{"formula": "Pt2Ge", "sg": "I4/mmm", "case": "neutral O_{i} center, Ge-rich limit, 24-atom supercell", "xc": "MACE-MPA-0 (machine-learned potential)", "E_form [eV]": 0.72}